Simulation summary

Crystal & Case & Method & Remark & Arrhenius activation energy for desorption of the gaseous product at 250 °C [eV] & log10 of the rate coefficient for desorption of the gaseous product in s⁻¹ at 250 °C \\
\hline
amorphous HfO$_2$ with 6.7 OH/nm² & reaction O-H* + SiMe3(NHSiMe3) → O-SiMe3* + SiMe3(NH2) (SiMe3(NHSiMe3) = hexamethyldisilazane), 1.19 nm² supercell, gas pressure 10 Pa & transition-state theory on optB88-vdW//r2SCAN+rVV10 & not checked against measurements; one patch of a glass that a learned potential made & 0.91 & 10.2 \\
amorphous Al2O3 with 7.2 OH per nm² & reaction O-H* + B2H6 → O-B2H5* + H2, 1.11 nm² cell, gas at 10 Pa & transition-state theory on ωB97M-V//r2SCAN+rVV10 & not checked against measurements; one patch of a glass that a learned potential made; other bonds change too; the slab has a lower form & 0.04 & 12.7 \\